Computed values

According to r2SCAN, K2LiSb [R3m] has a formation energy per atom of -0.6 eV per atom.
According to PBEsol, MoTi₃Si₄ (molybdenum titanium silicide) [Pmm2] has a formation energy per atom of -0.5 eV per atom.
At the rVV10 level, ZrSnSe₃Te [P3m1] shows a formation energy per atom of -0.7 eV per atom.
According to PET-OMat-S+D3(BJ) (machine-learned potential), Cs₂RbTlCl₄ (cesium rubidium thallium chloride) [I4/mmm] has a formation energy per atom of -2.0 eV per atom.
At the SCAN+rVV10 level, In₂B₂NSb₃ [P3m1] shows a formation energy per atom of 0.3 eV per atom.
At the rev-vdW-DF2 level, In₂Se₂S [Cm] shows a formation energy per atom of -0.6 eV per atom.
At the LDA level, MoSn₃S₇Se [P3m1] (remark: doubtful: it includes the strain energy of another functional's geometry) shows a formation energy per atom of -0.5 eV per atom.
According to PBEsol, K2TlAsBr6 [R3] has a formation energy per atom of -1.2 eV per atom.
According to PBEsol, Sc₃Ir₃Co₃Al₂In [Imm2] has a formation energy per atom of -0.7 eV per atom.
At the RPA@r2SCAN level, LiHfIrSi (lithium hafnium iridium silicide) [F4̄3m] shows a formation energy per atom of -0.8 eV per atom.
According to PBEsol, KLi₂VO₄ (potassium lithium vanadium oxide) [I4̄2m] has a formation energy per atom of -2.3 eV per atom.
According to r2SCAN, MnZn₃Te₄ (manganese zinc telluride) [P4̄2m] has a formation energy per atom of -0.6 eV per atom.
At the PBEsol level, the Hf-Ti-Pt compound Hf₂Ti₃Pt [R3̄m] shows a formation energy per atom of -0.5 eV per atom.
According to r2SCAN, VTaC (vanadium tantalum carbide) [R3m] has a formation energy per atom of -0.5 eV per atom.
At the WC level, Ba₂Pb₃SnS₆ (barium lead tin sulfide) [C2] shows a formation energy per atom of -1.2 eV per atom.
According to PBEsol, Ti2VMoC4 [P2/m] has a formation energy per atom of -0.6 eV per atom.
According to HSE06, the Mn-Rh-Ga compound MnRh₂Ga [Fm3̄m] has a formation energy per atom of -0.8 eV per atom.
According to r2SCAN, CrGe₂ (chromium germanide) [I4/mmm] has a formation energy per atom of 0.2 eV per atom.
According to MS0, Al₅PAsSb₃ [Imm2] has a formation energy per atom of -0.4 eV per atom.
According to BEEF-vdW, the Ta-Pd compound TaPd [P4/mmm] has a formation energy per atom of -0.2 eV per atom.
According to r2SCAN+D3(BJ)-ATM, KHCl₂ [C2/c] has a formation energy per atom of -1.4 eV per atom.
At the rVV10 level, Ba2Mg2CuAg [Imma] (remark: doubtful: it includes the strain energy of another functional's geometry) shows a formation energy per atom of -0.2 eV per atom.
At the SOGGA level, MoWSe₂Te₂ [P6̄m2] (remark: doubtful: it includes the strain energy of another functional's geometry) shows a formation energy per atom of -0.4 eV per atom.
According to r2SCAN, HfTiGe2O8 [Pmmm] has a formation energy per atom of -2.6 eV per atom.